Formula	Space group	Method	Result
Ba3NbAs3O	No. 62	r²SCAN+rVV10 shifted to the HSE06 gap	calculated offset of the absorption onset above the band gap 0.18 eV; lowest photon energy with direct absorption coefficient α_dir ≥ 10 μm⁻¹ 1.99 eV; linear absorption coefficient (direct transitions, 589 nm) 18 per μm; ideal solar conversion efficiency of a 0.5 micron thick PV cell without phonon-assisted absorption 24.9 %
Hf2MnRu	No. 225	r2SCAN	average volume of hafnium atoms by Bader partitioning 13.9 Å^3; average volume of manganese atoms by Bader partitioning 16.2 Å^3; average volume of ruthenium atoms by Bader partitioning 23.0 Å^3
BaPt5	No. 191	r2SCAN	imaginary part of the dielectric constant due to interband transitions at 0.5 eV 95; imaginary part of the dielectric constant due to interband transitions at 0.75 eV 51; imaginary part of the dielectric constant due to interband transitions at 1 eV 41; imaginary part of the dielectric constant due to interband transitions at 1.25 eV 37; imaginary part of the dielectric constant due to interband transitions at 1.5 eV 29; imaginary part of the dielectric constant due to interband transitions at 2 eV 23
GePTe	Pnna	r²SCAN+rVV10	average volume of germanium atoms by Bader partitioning 18.1 Å^3; average volume of phosphorus atoms by Bader partitioning 27.6 Å^3; average volume of tellurium atoms by Bader partitioning 40.9 Å^3
Ba4PdPtCl2	No. 10	r²SCAN+rVV10	plasma frequency 2.81 eV; Fermi velocity vF (rms) 4.06 ×10⁵ m/s; ρ0λ product 26.3 ×10⁻¹⁶ Ω m²; lowest free-carrier plasma energy 1.35 eV; maximum plasma energy ħω_p 3.33 eV; ρλ product along the best axis 19.1 ×10⁻¹⁶ Ω m²
Y3GaSe6	No. 36	r²SCAN+rVV10	mean atomic volume 25.8 Å^3/atom
La4NiAl3O12	I4/mmm	r²SCAN+U	energy offset ΔE to the next same-spin valence band 0.68 eV
Na3MnRh2Se6	No. 12	r2SCAN	Rh–Se nearest-neighbor distance 2.52 Å; Mn–Se nearest-neighbor distance 2.58 Å; Na–Se nearest-neighbor distance 2.90 Å
Rb3PaTe4	No. 65	r²SCAN+rVV10	protactinium electric field gradient (Vzz) -27.4 ×10²¹ V/m²; (Vxx − Vyy)/Vzz at the Pa site 0.59
Tl3Ca2HgF9	P-3m1	r²SCAN + spin-orbit coupling	SOC-induced valence-band spin splitting 0.00 meV; spin-splitting parameter α of the valence band 0.00 eV Å; magnitude of the conduction-band spin splitting 0.00 meV; coefficient α of the linear-in-k spin splitting in the conduction band 0.00 eV Å
C18H32MnN2O8P2	No. 2	r²SCAN+rVV10	elastic constant C45 -3.0 GPa; elastic constant C46 2.6 GPa; elastic constant C56 1.7 GPa
KNaCeBr6	No. 102	r²SCAN+rVV10	energy spacing of the two uppermost valence bands 0.00 eV
TlFeCrS3	P21/m	r2SCAN	iron site moment 3.19 μB; chromium site moment -2.68 μB
Bi2MnSnO6	No. 146	r²SCAN+U	absolute value of the spin moment μS at the Mn site (SOC included) 4.17 μB
ordered Ta0.75Nb0.25Mn	No. 47	r2SCAN	L* 82; a* value -1; yellowness (b*) -1; colour coordinate C* (CIELAB) 1
Y4CoB14	No. 128	r2SCAN	yttrium 4d density of states at the Fermi energy per eV per yttrium atom 0.42; cobalt 3d density of states at the Fermi energy per eV per cobalt atom 1.19; boron 2p density of states at the Fermi energy per eV per boron atom 0.13